Calculations on the 72 In atoms in amorphous In2O3 (defect-free, quenched sample 4) with r²SCAN (remark: not checked against measurements; a learned potential made the glass) yield an initial-state In 1s XPS shift (std. dev. over atoms) of 0.25 eV, a lowest initial-state In 1s core-level shift (CLS) with respect to the mean binding energy of -0.61 eV and a maximum initial-state In 1s binding-energy shift relative to the mean over these atoms of 0.58 eV.

With r²SCAN, we obtain for the 18 In atoms in a-In–Ga–Zn–O with cation ratio In:Ga:Zn = 1:2:1 (melt-quench model no. 2, without defects) (remark: not checked against measurements; a learned potential made the glass) an initial-state In 1s XPS shift (std. dev. over atoms) of 0.24 eV, a lowest initial-state In 1s core-level shift (CLS) with respect to the mean binding energy of -0.74 eV and a maximum initial-state In 1s binding-energy shift relative to the mean over these atoms of 0.35 eV.

Calculations on the 24 In atoms in amorphous InGaZnO₄ quenched at 3 K/ps (melt-quench model no. 3, without defects) with r²SCAN (remark: not checked against measurements; a learned potential made the glass) yield an initial-state In 1s XPS shift (std. dev. over atoms) of 0.28 eV, a lowest initial-state In 1s core-level shift (CLS) with respect to the mean binding energy of -0.48 eV and a maximum initial-state In 1s binding-energy shift relative to the mean over these atoms of 0.55 eV.

With r²SCAN, we obtain for the 60 In atoms in a-In–Ga–Zn–O with cation ratio In:Ga:Zn = 10:1:1 (melt-quench model no. 2, without defects) (remark: not checked against measurements; a learned potential made the glass) an initial-state In 1s XPS shift (std. dev. over atoms) of 0.26 eV, a lowest initial-state In 1s core-level shift (CLS) with respect to the mean binding energy of -0.73 eV and a maximum initial-state In 1s binding-energy shift relative to the mean over these atoms of 0.63 eV.

With r²SCAN, we obtain for the 36 In atoms in a-In–Ga–Zn–O with cation ratio In:Ga:Zn = 2:1:1 (melt-quench model no. 3, without defects) (remark: not checked against measurements; a learned potential made the glass) an initial-state In 1s XPS shift (std. dev. over atoms) of 0.30 eV, a lowest initial-state In 1s core-level shift (CLS) with respect to the mean binding energy of -0.68 eV and a maximum initial-state In 1s binding-energy shift relative to the mean over these atoms of 0.76 eV.

Calculations on the 48 In atoms in a-In–Ga–Zn–O with cation ratio In:Ga:Zn = 4:1:1 (melt-quench model no. 3, without defects) with r²SCAN (remark: not checked against measurements; a learned potential made the glass) yield an initial-state In 1s XPS shift (std. dev. over atoms) of 0.24 eV, a lowest initial-state In 1s core-level shift (CLS) with respect to the mean binding energy of -0.52 eV and a maximum initial-state In 1s binding-energy shift relative to the mean over these atoms of 0.55 eV.

Calculations on the 54 In atoms in indium gallium oxide (amorphous, 3 In per 1 Ga) (melt-quench model no. 2, without defects) with r²SCAN (remark: not checked against measurements; a learned potential made the glass) yield an initial-state In 1s XPS shift (std. dev. over atoms) of 0.26 eV, a lowest initial-state In 1s core-level shift (CLS) with respect to the mean binding energy of -0.59 eV and a maximum initial-state In 1s binding-energy shift relative to the mean over these atoms of 0.61 eV.

Calculations on the 40 In atoms in amorphous In-Ga-Zn oxide (In:Ga:Zn = 5:1:3) (defect-free, quenched sample 1) with r²SCAN (remark: not checked against measurements; a learned potential made the glass) yield an initial-state In 1s XPS shift (std. dev. over atoms) of 0.34 eV, a lowest initial-state In 1s core-level shift (CLS) with respect to the mean binding energy of -0.64 eV and a maximum initial-state In 1s binding-energy shift relative to the mean over these atoms of 0.95 eV.